Computed values

Q: What does PBEsol+SOC + Landauer transport give for O at the Σ3 (112)[1-10] symmetric tilt grain boundary in fcc Ir (interstitial, 2.76 solute atoms per nm²) (remark: the same calculation in r2SCAN missed its lab check on pure metals' clean boundaries; may not be converged)?
A: The excess specific resistance relative to the clean boundary is -0.025 fΩ m², the area-specific resistance is 0.577 fΩ m², the ⟨R⟩, average electron reflection probability is 52.3 % and the Landauer conductance per unit area is 0.9065 ×10¹⁵ S/m².

Q: What does PBEsol+SOC + Landauer transport give for Sn at the Σ3 (112)[1-10] symmetric tilt grain boundary (coherent twin) in bcc W (on W sites, solute coverage 1.36 atoms/nm²) (remark: the same calculation in r2SCAN missed its lab check on pure metals' clean boundaries; the functionals differ widely on the added resistance; may not be converged)?
A: The excess specific resistance relative to the clean boundary is 0.17 fΩ m², the area-specific resistance is 1.36 fΩ m², the ⟨R⟩, average electron reflection probability is 51.5 % and the Landauer conductance per unit area is 0.3794 ×10¹⁵ S/m².